First-principles data

At the r²SCAN+D3(BJ) level, SnSi3SSe7 [P1] (remark: doubtful: it includes the strain energy of another functional's geometry) shows an energy of mixing from Sn4SSe7 and Si4SSe7 in the C2 structure of 0.936 meV/atom.